DFT results

Task: estimate the PBEsol result for Cu2O (space group Pn-3m) (+1.2% biaxial strain in the (001) plane).
Answer: volumetric mass density 6.290 g/cm3, mean nearest-neighbour distance 1.831 Å, shortest bond length from Cu to its first coordination sphere 1.831 Å and maximum first-shell bond length around copper 1.831 Å
In experiments on unstrained Cu2O (cubic, Pn-3m), the density is 6 g/cm³ (298 K).

Q: What does PET-OMat-S (machine-learned potential) give for orthorhombic CsCaI2Br (space group Pmmm, #47) (under biaxial strain of +2% in the (001) plane)?
A: The E_strained − E_unstrained is 3.356 meV per atom and the direction-averaged in-plane stress σip (positive for tension) is 0.575 GPa.